Calculated properties

La<sub>8</sub>Ir<sub>2</sub>Pt<sub>3</sub> in C2/m by r2SCAN meta-GGA -> atomic volume 32.7 Å³ per atom
MnAgF₄ in #14 by r2SCAN+U -> average Bader charge of Ag 0.86 e, average Bader charge of Mn 2.03 e, average Bader charge of F -0.72 e
Mn<sub>3</sub>In<sub>2</sub>Sb<sub>3</sub>O<sub>14</sub> in C2/m by r2SCAN+U -> electron DOS effective mass 0.27 m_0, effective conduction band density of states (300 K) 3.5e+18 cm⁻³, energy offset of the next same-spin conduction band 0.87 eV, energy offset to the CBM of the other spin channel 0.01 eV, effective hole mass 2.8 m_0, hole density-of-states effective mass 1.8 m_0
Na<sub>4</sub>Ca<sub>2</sub>SiP<sub>4</sub> in Cc by r2SCAN meta-GGA -> minimum Si–P interatomic distance 2.25 angstrom, minimum Na–P interatomic distance 2.81 angstrom, minimum Ca–P interatomic distance 2.89 angstrom
Bi<sub>2</sub>SnS<sub>4</sub> in Pnma by r2SCAN+rVV10 -> calculated band gap 0.81 eV; vs measured: Bi2SnS4 (hexagonal): band gap 0.54 eV
NbCo<sub>5</sub> in F-43m by HSE06 hybrid DFT -> calculated band gap 0.00 eV
KAgBiF<sub>5</sub> in C2/c by r2SCAN meta-GGA -> number of 3p electrons per potassium atom in filled states 6.0, occupied K 3p band centre relative to the VBM -11.73 eV, number of 4d electrons per silver atom in filled states 9.9, occupied Ag 4d band centre relative to the VBM -0.90 eV, number of 6s electrons per bismuth atom in filled states 1.9, occupied Bi 6s band centre relative to the VBM -8.02 eV
Pd<sub>5</sub>Pt<sub>6</sub>Zn in Immm by r2SCAN meta-GGA -> number of 4d electrons per palladium atom in filled states 9.3, DOS-weighted average of E − E<sub>F</sub> over occupied Pd 4d states -2.81 eV, number of 5d electrons per platinum atom in filled states 9.0, DOS-weighted average of E − E<sub>F</sub> over occupied Pt 5d states -3.12 eV, number of 3d electrons per zinc atom in filled states 10, DOS-weighted average of E − E<sub>F</sub> over occupied Zn 3d states -7.11 eV
Cu<sub>2</sub>IBr<sub>4</sub> in P1 by r2SCAN+rVV10 -> minimum Cu–Br interatomic distance 2.33 angstrom, minimum I–Br interatomic distance 2.59 angstrom, minimum Cu–I interatomic distance 2.66 angstrom
NbW2Si6 in C222 by r2SCAN meta-GGA -> D(E<sub>F</sub>) 0.22 per eV per atom
Ag<sub>2</sub>Mn<sub>2</sub>TaS<sub>6</sub> in C2/m by r2SCAN meta-GGA -> maximum sphere-projected spin moment 3.97 μB
Na<sub>2</sub>Ru<sub>2</sub>O<sub>7</sub> in C2/m by HSE06 hybrid DFT -> max. abs. magnetic moment per Ru atom (within atomic spheres) 0.76 μB, max. abs. magnetic moment per O atom (within atomic spheres) 0.19 μB